{"compound": "bare C54-TiSi2(001)", "system": "surface Ti atom (bonded to 8 Si, and to F of the adsorbate; 0.1 Å above the adsorbate-free surface's top heavy atom; one of 2 alike) beside intact adsorbed TiF4, coverage 0.64 per nm²", "method": "r2SCAN+rVV10", "remark": "the thin slab distorts; the surface is metastable, as it has a lower form", "shortest bond length Ti-Si [Å]": 2.62, "longest bond length Ti-Si [Å]": 2.97, "bond length Ti-F (to the adsorbate) [Å]": 1.96}